DFT results

optB86b-vdW on r2SCAN geometries gives Nb on Ni's site in NiSi in Pnma (rich limits set by the pure elements or spontaneous vacancies, ignoring other compounds) (remark: not checked against measurements) a solution energy (Ni-rich, Nb from bulk Nb) of 1.82 eV and a solution energy (Si-rich, Nb from bulk Nb) of 0.84 eV.
PBEsol on r2SCAN geometries gives an extra Rh atom in amorphous TeO2 (charge +1, Fermi level at mid-gap, mean over cells' lowest sites) (remark: not checked against measurements; a learned potential made the glass) a solution energy (against bulk Rh) of 0.98 eV and a solution energy (against a free Rh atom) of -5.69 eV.
r2SCAN on r2SCAN+rVV10 geometries predicts that one NO molecule in normal-density amorphous SiO2 generated by bond switching (most stable site in a single supercell, center 3 Å from the nearest unperturbed host atom, shortest guest–host distance d(N–O) = 2.77 Å) (remark: not checked against measurements; the glass is a bond-switching model; the search can miss sites where the gas takes an electron or reacts) has a solution energy (from the free gas, negative if bound) of -0.13 eV.
RPBE on r2SCAN geometries gives Ir on the Al site (Ir_{Al}) in OsAl in Pm-3m (remark: not checked against measurements) a solution energy (against bulk Ir and bulk Al) of 1.97 eV.
rev-vdW-DF2 on r2SCAN+rVV10 geometries gives one triplet O2 molecule in La2Si2O7 glass (site of lowest insertion energy in one supercell, nearest atom of the unperturbed glass 2.67 Å from its center, tightest contact O–O 2.65 Å) (remark: not checked against measurements; a learned potential made the glass; the search can miss sites where the gas takes an electron or reacts) a solution energy (from the free gas, negative if bound) of 0.00 eV.
PBEsol on r2SCAN geometries predicts that a Ga interstitial (Ga_{i}) in HfC in Fm-3m (remark: not checked against measurements) has a solution energy (against bulk Ga) of 6.98 eV.
DFT (r2SCAN) gives Sb on the Ta site (Sb_{Ta}) in TaC in Fm-3m (remark: not checked against measurements) a solution energy (against bulk Sb and bulk Ta) of 6.47 eV.
r2SCAN+rVV10 on rescaled r2SCAN geometries predicts that one Cl atom captured by the B monovacancy in HfB2 in P6/mmm (Cl coordinated by 1 B, vacancy formation energy included, Cl from HCl releasing H2, removed B referenced to elemental B) (remark: not checked against measurements) has a solution energy (without zero-point energy) of 9.92 eV and a solution energy (with zero-point energy from r2SCAN) of 9.93 eV.